Calculated properties

PdIn (100) surface in C2/m, #12, 12.2-Å-thick slab by hybrid DFT (HSE06) → density of states within about 0.2 eV of the Fermi level 0.381 states/eV per atom
HfPt3Pd4 (100) surface in Immm, #71, 9.8-Å-thick slab by DFT (LDA) → density of states within about 0.2 eV of the Fermi level 0.944 states/eV per atom